Computed values

* the gas-phase dissociative electron attachment e⁻ + BH3(PMe3) → BH2(PMe3)⁻ + H: ωB97M-V//ωB97X-D3(BJ) (remark: not checked against measurements) 0 K thermochemical limit for the reaction 4.02 eV
* O atom elimination from MoOF upon gas-phase electron capture to leave the MoF⁻ anion: r2SCAN-D4//ωB97X-D3(BJ) (remark: not checked against measurements; a ground state's spin is unsure) 0 K thermochemical limit for the reaction 5.90 eV
* I atom elimination from TiClI upon gas-phase electron capture to leave the TiCl⁻ anion: ωB97M-V//ωB97X-D3(BJ) (remark: not checked against measurements) 0 K thermochemical limit for the reaction 2.35 eV
* e + InCl<sub>3</sub>(CO) → Cl + InCl<sub>2</sub>(CO)+ + 2e (dissociative ionization, gas phase): B2GP-PLYP-D3(BJ)//ωB97X-D3(BJ) (remark: not checked against measurements) 0 K thermochemical limit for the reaction 11.40 eV
* gas-phase dissociative electron attachment e⁻ + HfCpBr2 → HfBr2⁻ + Cp: B2GP-PLYP-D3(BJ)//ωB97X-D3(BJ) (remark: not checked against measurements) 0 K thermochemical limit for the reaction 3.41 eV
* gas-phase dissociative ionization e⁻ + GaH(OtBu) → Ga(OtBu)⁺ + H + 2 e⁻: r2SCAN-D4//ωB97X-D3(BJ) (remark: not checked against measurements) 0 K thermochemical limit for the reaction 9.73 eV
* the gas-phase dissociative ionization e⁻ + SiF3(OEt) → SiF2(OEt) + F⁺ + 2 e⁻: r2SCAN-D4//ωB97X-D3(BJ) (remark: not checked against measurements) 0 K thermochemical limit for the reaction 24.39 eV
* the gas-phase dissociative electron attachment e⁻ + IrMeCl → IrCl⁻ + CH3: B2GP-PLYP-D3(BJ)//ωB97X-D3(BJ) (remark: not checked against measurements; a ground state's spin is unsure) 0 K thermochemical limit for the reaction 0.81 eV
* Nb⁻ production from gas-phase NbI by electron attachment with I atom loss: r2SCAN-D4//ωB97X-D3(BJ) (remark: not checked against measurements; includes a large, rough spin-orbit shift; an atom's spin-orbit lowering may be too small) 0 K thermochemical limit for the reaction 2.70 eV
* gas-phase dissociative ionization e⁻ + Ru(EtCp)Me(CO) → Ru(EtCp)(CO)⁺ + CH3 + 2 e⁻: B2GP-PLYP-D3(BJ)//ωB97X-D3(BJ) (remark: not checked against measurements) 0 K thermochemical limit for the reaction 8.78 eV
* PdO⁻ + OH channel of dissociative attachment to PdO(OH) in the gas phase: B2GP-PLYP-D3(BJ)//ωB97X-D3(BJ) (remark: not checked against measurements; spin-contaminated) 0 K thermochemical limit for the reaction 1.36 eV
* gas-phase electron-impact dissociative ionization SiCl<sub>2</sub>(NH<sub>2</sub>) + e⁻ → Cl⁺ + SiCl(NH<sub>2</sub>) + 2e⁻: r2SCAN-D4//ωB97X-D3(BJ) (remark: not checked against measurements) 0 K thermochemical limit for the reaction 16.03 eV
* the gas-phase dissociative ionization e⁻ + SbCl2(SH) → SbCl(SH)⁺ + Cl + 2 e⁻: ωB97M-V//ωB97X-D3(BJ) (remark: not checked against measurements) 0 K thermochemical limit for the reaction 11.13 eV
* gas-phase dissociative ionization e⁻ + BBr3(SMe2) → BBr3⁺ + Me2S + 2 e⁻: CCSD(T)//ωB97X-D3(BJ) (remark: not checked against measurements) 0 K thermochemical limit for the reaction 11.30 eV
* the gas-phase ion-pair formation e⁻ + MoEtCl4 → MoCl4⁻ + C2H5⁺ + e⁻: ωB97M-V//ωB97X-D3(BJ) (remark: not checked against measurements; far from the other functionals) 0 K thermochemical limit for the reaction 5.95 eV
* gas-phase dissociative electron attachment e⁻ + GaMe2(OSiMe3) → GaMe2 + OSiMe3⁻: r2SCAN-D4//ωB97X-D3(BJ) (remark: not checked against measurements) 0 K thermochemical limit for the reaction 1.87 eV
* gas-phase ion-pair formation e⁻ + P(OEt)3 → P(OEt)2⁺ + OEt⁻ + e⁻: B2GP-PLYP-D3(BJ)//ωB97X-D3(BJ) (remark: not checked against measurements) 0 K thermochemical limit for the reaction 8.47 eV
* dissociative ionization of gaseous GaH<sub>3</sub>(OH<sub>2</sub>) by electron impact to give GaH<sub>3</sub> + H<sub>2</sub>O⁺ + 2 e⁻: CCSD(T)//ωB97X-D3(BJ) (remark: not checked against measurements) 0 K thermochemical limit for the reaction 13.00 eV
* the gas-phase dissociative ionization e⁻ + ZrF2(NMe2)2 → ZrF(NMe2)2⁺ + F + 2 e⁻: r2SCAN-D4//ωB97X-D3(BJ) (remark: not checked against measurements) 0 K thermochemical limit for the reaction 12.49 eV
* e + GeH<sub>2</sub>FCl → H + GeHFCl+ + 2e (dissociative ionization, gas phase): r2SCAN-D4//ωB97X-D3(BJ) (remark: not checked against measurements) 0 K thermochemical limit for the reaction 11.95 eV
* gas-phase dissociative electron attachment e⁻ + ZnMe(GeH3) → Zn(GeH3)⁻ + CH3: ωB97M-V//ωB97X-D3(BJ) (remark: not checked against measurements) 0 K thermochemical limit for the reaction 1.51 eV
* the gas-phase dissociative electron attachment e⁻ + Ti(MeCp)Cl3 → Ti(MeCp)Cl2⁻ + Cl: ωB97M-V//ωB97X-D3(BJ) (remark: not checked against measurements) 0 K thermochemical limit for the reaction 1.92 eV
* the gas-phase dissociative electron attachment e⁻ + SH(OiPr) → SH + OiPr⁻: PBE0-D3(BJ)//ωB97X-D3(BJ) (remark: not checked against measurements) 0 K thermochemical limit for the reaction 0.86 eV
* gas-phase dissociative ionization e⁻ + HfMe → Hf⁺ + CH3 + 2 e⁻: ωB97M-V//ωB97X-D3(BJ) (remark: not checked against measurements; spin-contaminated; an atom's spin-orbit lowering may be too small) 0 K thermochemical limit for the reaction 9.43 eV